* diamond-cubic Ge, Pt_Ge defect, at the measured lattice, charge -1, spin 1/2, about Cs symmetry, nucleus: Ge with 1 Pt at 2.37 Å and 3 Ge at 2.40 to 2.49 Å, 2.37 Å from the atom with the most spin: PBEsol on HSE06 geometries (remark: not a gapped ground state in this method; sensitive to the k-mesh; rough, as it's sensitive to the k-mesh; the isotropic part lacks core polarization) isotropic ⁷³Ge hyperfine constant -1.65 MHz, ⁷³Ge anisotropic hf coupling A_aniso (A∥ = A_iso + 2A_aniso) 0.06 MHz